r²SCAN gives rhombohedral yttrium tungsten oxide (Y$_{6}$WO$_{12}$) in R$\bar{3}$ a shear modulus of elasticity of 73 GPa and a Young's modulus of 190 GPa.
r²SCAN gives cubic Mn-Al compound Mn$_{24}$Al$_{5}$ in I$\bar{4}$3m a shear modulus of elasticity of 61 GPa and a Young's modulus of 144 GPa.
r²SCAN gives monoclinic Np-Ru-Al compound NpRu$_{6}$Al$_{5}$ in C2/m a shear modulus of elasticity of 98 GPa and a Young's modulus of 255 GPa.
r²SCAN predicts that orthorhombic Hf-Ti-Sn compound HfTi$_{2}$Sn in Cmcm has a shear modulus of elasticity of 69 GPa and a Young's modulus of 172 GPa.
r2SCAN+rVV10 gives orthorhombic Sr-Pt-Cd compound Sr$_{2}$Pt$_{2}$Cd in Immm a shear modulus of elasticity of 30 GPa and a Young's modulus of 79 GPa.
r²SCAN predicts that TiPd5Si in P4/mmm has a shear modulus of elasticity of 77 GPa and a Young's modulus of 203 GPa.
r²SCAN gives ErFe2Co2B in Cmm2 a shear modulus of elasticity of 76 GPa and a Young's modulus of 195 GPa.
r2SCAN+U gives tetragonal lithium vanadium fluoride (Li$_{2}$VF$_{6}$) in P4$_{2}$/mnm a shear modulus of elasticity of 34 GPa and a Young's modulus of 85 GPa.
r2SCAN+rVV10 predicts that orthorhombic GeHgTe in Imm2 has a shear modulus of elasticity of 12 GPa and a Young's modulus of 34 GPa.
r²SCAN gives half-Heusler BiGdPd a shear modulus of elasticity of 40 GPa and a Young's modulus of 104 GPa. In experiments on BiGdPd (F-43m), the Young's modulus is 102 GPa (half-Heusler, polycrystal, PEM).
r²SCAN gives Ti6Al2C in P-3m1 a shear modulus of elasticity of 75 GPa and a Young's modulus of 189 GPa.
r²SCAN predicts that trigonal ordered Rb$_{0.25}$Na$_{0.75}$Ag$_{2}$ in P3m1 has a shear modulus of elasticity of 19 GPa and a Young's modulus of 49 GPa.